{"compound": "single adatom of Hf at a step of type A (square microfacet) on Ti(0001)", "method": "DFT-PBEsol", "remark": "the same calculation in r2SCAN+rVV10 missed its lab check on barriers; the program warned about an electronic state", "activation energy for adatom hopping along the foot of the step [eV]": 0.415, "hopping barrier for interlayer transport down the step, measured from the upper-edge site [eV]": 1.636, "exchange barrier for interlayer transport down the step, measured from the upper-edge site [eV]": 0.514}
{"compound": "Mo/Mg(0001) (single adatom, B step, triangular microfacet)", "method": "DFT-PBEsol", "remark": "the same calculation in r2SCAN+rVV10 missed its lab check on barriers; the adatom is metastable, as it's lower once it enters or rearranges the surface; functionals disagree on its spin", "activation energy for adatom hopping along the foot of the step [eV]": 0.158, "hopping barrier for interlayer transport down the step, measured from the upper-edge site [eV]": 0.532, "exchange barrier for interlayer transport down the step, measured from the upper-edge site [eV]": 0.011}